Computed values

## thallium silver sulfide TlAgS (space group Pnma)
optB86b-vdW results
energy above competing phases: 8 meV/atom

## potassium iron oxide KFe4O7 (space group P312)
r2SCAN+U results
energy above competing phases: 28 meV/atom
states at Fermi level: 0.28 per eV per atom